Calculated properties

Formula, Space group, Functional, Result
B4 Mn2 Ta1, Immm, r²SCAN, bulk elastic modulus 263 GPa
Ag10 Al2 Sr1, P4/nmm, r²SCAN, crystal density 8.34 g/cc; formation energy with respect to competing phases -7 meV atom⁻¹; cohesive energy 3.04 eV/atom; electronic DOS g(E_F) 0.31 per eV per atom
MgSb2Te4, R-3m, AFQMC on cohesion (against r²SCAN+rVV10), change in cohesive energy on going from DFT to auxiliary-field QMC -0.10 eV/atom
Cr1 Nd1 O6 Te1, P-31c, r²SCAN+U, rigidity modulus 70 GPa; Young's modulus 182 GPa